| Crystal | Symmetry | Case | Method | Remark | Result |
|---|---|---|---|---|---|
| TiWGe(10-10) slab | No. 189 | film thickness 12.1 Å | DFT (PBEsol) | - | average nearest-neighbor distance ⟨dNN⟩ 2.542 Å; film thickness t from the outermost nuclear positions 10.37 Å; shortest nearest-neighbor distance 2.456 Å |
| ZrSn3S8 | No. 164 | - | r2SCAN+D3(BJ) | - | ΔEf -0.85 eV/atom |
| Ga6TeSe5 | Cm | - | HSE06@PBE | - | calculated band gap 1.52 eV |
| ZnWO4 | No. 15 | 2D form, layer count 1 | optB86b-vdW | - | EA 4.28 eV |
| ordered TaW0.5Mo0.5P2 | No. 38 | - | DFT (PBEsol) | - | density of states within about 0.4 eV of the Fermi energy 0.339 states/eV per atom |
| GeSi9 | R3m | neutral Ar interstitial, 40-atom cell, Ge-rich | DFT (PBEsol) | doubtful: the cell, or its vacuum, may be too small for this result | formation energy E_f 4.91 eV |
| MoN | No. 194 | substitutional S on the N site, 1/16 substitution | PET-MAD-S 1.6 (machine-learned potential) | - | energy of substitution 1.46 eV |
| MoP | No. 156 | substitutional As on the P site, -0.8% biaxial strain in the (0001) plane, 1/18 doping | DFT (PBEsol) | - | density of states within about 0.4 eV of the Fermi energy 0.387 states/eV per atom |